Simulation summary

Q: What does harmonic transition-state theory on rev-vdW-DF2 give for the reaction Ru(Me-amd)(CO)* → Ru(Me-amd)* + CO* on Ru(0001) (Me-amd: N,N'-dimethylacetamidinate) (remark: this method missed its lab check on barriers; close to its periodic image, so may depend on the cell's size)?
A: The log10 k_fwd (s⁻¹) at 200 °C is 9.6, the log10 k_fwd (s⁻¹) at 300 °C is 10.1, the log10 k_fwd (s⁻¹) at 400 °C is 10.5 and the log10 of the site-normalized backward rate constant in s⁻¹ at unit coverages, 300 °C is 12.5.

Q: What does transition-state theory on HSE06-D3(BJ)//r2SCAN+rVV10 give for tetrakis(ethylmethylamido)hafnium adsorbed on a full inhibitor layer of bis(dimethylamino)dimethylsilane (bound by SiMe2(NMe2)2 + H* → SiC4H12N* + C2H7N; 1.7 per nm²), less one molecule per cell, on OH-terminated amorphous HfO2 (6.7 OH nm⁻²) (surface cell area 1.19 nm², p = 10 Pa) (remark: not checked against measurements; crowded by its periodic images; one patch of a glass that a learned potential made; with estimated vibrations)?
A: The common logarithm of the fraction of sites occupied by the intact molecule at equilibrium at 250 °C, disregarding reactions is -0.7.